monoclinic In2Se3 (Cc, monoclinic), Br dopant on a Se site (BrSe), site 4a at 0.12 0.42 0.35; HSE06 hybrid DFT; transition level ε(+1/0) measured from the VBM: 1.46 eV; transition level ε(+1/0) measured down from the CBM: 0.02 eV